DFT results

r2SCAN meta-GGA predicts that antipolar orthorhombic (Pbca) ZrO2 with Ce on 12.5% of the cation sites (clamped to the polar phase's (001) plane at 0% biaxial strain, in its own lowest orientation, one quasi-random Zr28Ce4O64 cell) (remark: not checked against measurements) has an energy relative to the polar o-phase (Pca2_1) film of 0.6 meV per formula unit. HSE06 on r²SCAN+rVV10 geometries predicts that polar orthorhombic (Pca21) HfO2 with La on 6.25% of the cation sites and Nb on 6.25% of the cation sites (clamped to the polar phase's (001) plane at 0% biaxial strain, in its own lowest orientation, one quasi-random Hf28La2Nb2O64 cell) (remark: not checked against measurements) has an energy relative to the polar o-phase (Pca2_1) film of 0.0 meV per formula unit.